Calculated properties

formula, space group, case, functional, result
NiGe, I4/mmm, -, HSE, theoretical band gap 0.00 eV
Ti-Pd-Au compound TiPdAu, I4mm, -3% uniaxial strain along [110], HSE, density of states within about 0.2 eV of the Fermi level 0.312 states/eV per atom; mean Fermi velocity 5.657 10⁵ m/s
lead magnesium selenide Pb2MgSe3, Immm, +1% biaxial strain in the (001) plane, HSE, "theoretical smallest direct gap 1.624 eV; hole mass (harmonic mean over directions) 0.211 m_e; energy relative to the unstrained cell 1.609 meV/atom; mean in-plane stress, positive in tension 0.986 GPa"
IrOBr, Pmmn, -, HSE06+D3(BJ), theoretical smallest direct gap 1.886 eV